Calculated properties

Formula	Case	Theory	Remark	Segregation energy from a substitutional site in bulk Ru (negative if bound) [eV]
P-doped (101̄2)[12̄10] symmetric tilt GB in hcp Ru	substituting for Ru 1.3 Å from the boundary plane, one solute atom per 0.69 nm²	DFT-r2SCAN	this method missed its lab check	-0.33